Simulation summary

| formula | symmetry | functional | remark | mixing energy relative to MnNi2In and ReNi2In in the Fm-3m structure [meV/atom] |
|---|---|---|---|---|
| MnRe3Ni8In4 | Pm-3m, no. 221 | PBE | doubtful: the cell and its end members may not have kept one structure | -20.10 |